Simulation summary

| crystal | case | functional | remark | C 1s binding energy shift relative to C bonded to H, 2 C and Mg in gas-phase MgCp2 [eV] | initial-state term of the C 1s core-level shift versus C with H, 2 C and Mg neighbours in MgCp2 vapour [eV] | final-state (screening) contribution to the C 1s binding-energy shift relative to C bonded to H, 2 C and Mg in gaseous MgCp2 [eV] |
|---|---|---|---|---|---|---|
| dried a-SiO₂ with strained, exposed Si atoms and 1.4 free OH groups per nm² | C atom (bonded to H, 2 C and Mg; C-C 1.42 Å, C-Mg 2.33 Å; one of 5 alike) of intact adsorbed MgCp2, θ = 0.69 nm⁻² | r²SCAN ΔSCF on r²SCAN+rVV10 geometries | not checked against measurements; one small patch, and a learned potential made the glass; the surface is metastable, as it has a lower form; partly dissociated, with a bond stretched by over 18%; at best metastable, as a reacted form is lower | 0.31 | 0.94 | -0.63 |